Simulation summary

formula; symmetry; system; theory; remark; result
Ca2Au3; P-3m1, No. 164; fixed Ca2Cu3 cell; GGA-PBEsol; -; "density of states within about 0.2 eV of the Fermi level 0.395 states/eV per atom; Drude plasma energy (mean over directions) 3.760 eV; Drude plasma energy (in the basal plane) 3.955 eV; Drude plasma energy (along c) 3.336 eV; resistivity times mean free path, ρλ (mean over directions) 21.50 10⁻¹⁶ Ω m²; resistivity times mean free path, ρλ (in the basal plane) 20.12 10⁻¹⁶ Ω m²"
YScRuAg; P4mm, No. 99; -; r2SCAN+SOC; -; "density of states within about 0.2 eV of the Fermi level 0.547 states/eV per atom; mean Fermi velocity 4.743 10⁵ m/s"
SrSn2Ge2; P-3m1, No. 164; -; GGA-PBEsol; -; "density of states within about 0.2 eV of the Fermi level 0.260 states/eV per atom; Drude plasma energy (mean over directions) 3.873 eV; Drude plasma energy (in the basal plane) 4.572 eV; Drude plasma energy (along c) 1.783 eV; resistivity times mean free path, ρλ (mean over directions) 27.30 10⁻¹⁶ Ω m²; resistivity times mean free path, ρλ (in the basal plane) 20.32 10⁻¹⁶ Ω m²"
LaTaAs; P4/nmm, No. 129; -; r²SCAN; doubtful; density of states within about 0.2 eV of the Fermi level 0.802 states/eV per atom
ordered Hf0.5Zr1.5Pt; P4mm, No. 99; -; HSE; -; density of states within about 0.2 eV of the Fermi level 0.413 states/eV per atom
rock-salt cadmium monoxide; -; (001) in-plane biaxial strain of +2.4%; r²SCAN; -; "density of states within about 0.2 eV of the Fermi level 0.045 states/eV per atom; energy relative to the unstrained cell 9.045 meV/atom; mean in-plane stress, positive in tension 4.358 GPa"
La2PdSi; Amm2, No. 38; fixed La2CuSi cell; N12; -; "density of states within about 0.2 eV of the Fermi level 0.888 states/eV per atom; mean Fermi velocity 2.023 10⁵ m/s"
ZrCu2Ga; Fm-3m; -2.25% uniaxial strain along [111], other dimensions held; SCAN+rVV10; -; "density of states within about 0.2 eV of the Fermi level 0.267 states/eV per atom; mean Fermi velocity 8.195 10⁵ m/s; energy relative to the unstrained cell 5.225 meV/atom; uniaxial stress, positive in tension -5.765 GPa"